Calculated properties

| Compound | System | Functional | Remark | Result |
|---|---|---|---|---|
| amorphous Al2O3 with 7.2 OH per nm² | reaction tBuCOOH → O2CtBu* + H* (by O-H scission; tBuCOOH = pivalic acid), 1.11 nm² cell, gas at 10 Pa | transition-state theory on optB88-vdW//r2SCAN+rVV10 | r2SCAN+rVV10 missed its lab check on sticking probabilities; includes a surface proton's move; one patch of a glass that a learned potential made; the slab has a lower form; with estimated vibrations | log10 of the rate constant of the reaction from the adsorbed state in s⁻¹ (250 °C) 9.7 |
| a-In–Ga–Zn–O with cation ratio In:Ga:Zn = 3:1:1 | O atom (bonded to 3 In and 1 Zn; 3.17 Å from the defect) at an O vacancy holding two H (charge 0; as two H on metals; the missing O was bonded to 1 In and 3 Zn; nearest metals Zn at 1.9 Å, Zn at 2.1 Å, In at 2.1 Å, Zn at 2.8 Å and Zn at 3.3 Å) | LAK on r2SCAN geometries | such values missed their lab check; a learned potential made the glass | quadrupole coupling C_Q of ¹⁷O 2.45 MHz |
| SiH2I2 on β-Si3N4(0001) with surface coverages of 6.0 NH2/nm² and 6.0 NH/nm² | molecularly adsorbed at 0.67 per nm² | HSE06-D3//r2SCAN+rVV10 | not checked against measurements | adsorption energy (negative if bound) -0.89 eV |
| self-supporting (110)-cut sheet of tetragonal anatase (I41/amd) TiO2 made up of 6 layers of cations | clean slab | r2SCAN+rVV10 | not checked against measurements | mean cation Bader charge in cation layer 1 (counted from the surface, mean of both faces) 2.21 e; mean cation Bader charge in cation layer 2 (counted from the surface, mean of both faces) 2.28 e; mean cation Bader charge in cation layer 3 (counted from the surface, mean of both faces) 2.34 e |
| substitutional Zn at a site 4.1 Å below the Cu(111) surface | - | BEEF-vdW on rescaled rev-vdW-DF2 geometries | the same calculation in rev-vdW-DF2 missed its lab check on pure metals | substitution energy (Zn taken from solid Zn, Cu returned to solid Cu) -0.21 eV |
| loss of one H atom from adsorbed CH3 to the surface, forming CH2* and H*, on Si-terminated Mo3Si(110) | - | RPBE//rev-vdW-DF2 | - | activation barrier from the adsorbed reactant 1.08 eV |
| gaseous W(O)Et4 | - | PBE0-D3(BJ) | - | dipole moment 2.50 D; HOMO energy -6.76 eV; computed HOMO-LUMO gap 4.95 eV; zero-point energy 689.1 kJ/mol; standard entropy at 298 K 524 J/(mol K); harmonic wavenumber of the strongest infrared band 1030 cm-1 |
| gas-phase electron-impact dissociative ionization RuCl3Br + e⁻ → Cl⁺ + RuCl2Br + 2e⁻ | - | PBE0-D3(BJ)//ωB97X-D3(BJ) | not checked against measurements; a ground state's spin is unsure | thermochemical threshold energy at 0 K 15.40 eV |
| amorphous InGaZnO4 | O atom (bonded to 2 Ga and 1 Zn; 3.25 Å from the defect) at an O vacancy (charge 0; the missing O was bonded to 2 In and 1 Zn; nearest metals In at 1.8 Å, In at 1.8 Å, Zn at 2.9 Å, Zn at 3.4 Å and Ga at 3.6 Å) | DFT (r2SCAN) | not checked against measurements; a learned potential made the glass; with the core hole its sign may differ | initial-state O 1s binding-energy shift (relative to its element's mean in the defect-free film) 0.57 eV; initial-state O 1s binding-energy shift (relative to the same atom without the defect) -0.05 eV |
| reaction RhO(chd)* → Rh(chd)* + O* on Rh(111) | chd: 1,3-cyclohexadiene | r2SCAN+rVV10//rev-vdW-DF2 | this method puts whole depositions too far uphill; the slab's lower magnetic state isn't used | reaction energy (each species adsorbed separately) -0.11 eV |
| silicon (100) surface in the 2×1 reconstruction with one chlorine atom bonded to each dimer atom | C atom (bonded to H and 2 N) of intact adsorbed imidazole, at a coverage of 0.85/nm² | r2SCAN ΔSCF on r2SCAN+rVV10 geometries | not checked against measurements; a bond of the surface opens | initial-state part of the C 1s shift (relative to C bonded to H and 2 N in gaseous imidazole) 3.08 eV |
| an isolated pair of neutral Cu and Sn atoms | lowest electronic state found, the interaction energy over the bare nuclei's repulsion | scalar-relativistic r2SCAN | not checked against measurements | screening function (1.3 Å apart) 0.00238; screening function (1.4 Å apart) 0.00159; screening function (1.5 Å apart) 0.00104; screening function (1.6 Å apart) 0.000649; screening function (1.8 Å apart) 0.000154; screening function (2 Å apart) -9.61e-05 |